Crystal  System  Theory  Remark  Core-level Hf 4f7/2 binding-energy shift (relative to the substrate's own line) [eV]
hydroxylated m-HfO2(-111) with terminal and bridging OH coverages of 2.3 and 2.3 nm⁻²  surface Hf atom (bonded to 6 O, and to N of the adsorbate; 1.8 Å below the adsorbate-free surface's top heavy atom) beside intact adsorbed trisilylamine, adsorption density 0.76 nm⁻²  PBEsol ΔSCF on r2SCAN+rVV10 geometries  its lab check passed, but had no case like this; less sure for a transition metal in a compound  0.01